Calculations on As4Mg2SiSn (I-4) with PET-OMAD-S (machine-learned potential) (remark: without LO-TO splitting) yield an ω_max(Γ) of 375 cm-1.
Calculations on Ta2Ge3 (I4/mmm) with DFT-HSE06 (remark: without LO-TO splitting) yield an ω_max(Γ) of 202 cm-1.